First-principles data

## monoclinic ZrO2 (P21/c), Ga on Zr's site next to Hf on Zr's site, charge 0, spin 1/2, about C1 symmetry, nucleus: Zr with 7 O at 2.05 to 2.29 Å, 2.29 Å from the atom with the most spin
PBEsol on HSE06 geometries results
remark: a lower, rearranged state exists
quadrupolar coupling constant of ⁹¹Zr: -32.0 MHz
net unpaired spin inside the atomic Voronoi polyhedron: -0.012 electrons